DFT results

Calculations on randomly distributed Al vacancies in Al₃Zr [I4/mmm, tetragonal] (D0_23 structure, 5.8 defects per 100 lattice sites, i.e. 8% of the Al sublattice) with PBEsol yield a d_min(Zr–Zr) of 3.77 Å, a shortest Zr–Al distance of 2.77 Å and a d_min(Al–Al) of 2.70 Å.